## hexagonal SiC (carborundum) in P6_3mc, primary knock-on carbon atom, 4H polytype, PKA on one of the inequivalent sites with 4 Si nearest neighbors, 192-atom supercell at 0 K, recoil along [0.01 0.04 -0.05 1], 69° from the direction to a bonded neighbor, impact parameter 0.1 Å with the Si atom 3.1 Å ahead, single trajectory at a PKA energy of 81 eV
r2SCAN molecular dynamics results
number of C lattice sites left unoccupied: 1
number of Si lattice sites left unoccupied: 0.00
number of displaced atoms remaining (interstitial, off-site or antisite): 3
number of replacement atoms (excluding antisites): 0.00
final distance of the primary recoil atom from its original lattice site: 0.0 Å